Simulation summary

## bare a-Al2O3 surface, surface O atom (bonded to 2 Al, and to Si of the adsorbate; 0.1 Å above the adsorbate-free surface's top heavy atom) beside reacted SiMe3Cl (split into C3H9Si (on O) and Cl (on Al)), adsorption density 0.90 nm⁻²
r2SCAN+rVV10 results
remark: one small patch, and a learned potential made the glass; other products may be lower
O-Al bond length (min): 1.83 Å
longest O–Al bond length: 1.93 Å
r(O_surf–Si_ads): 1.72 Å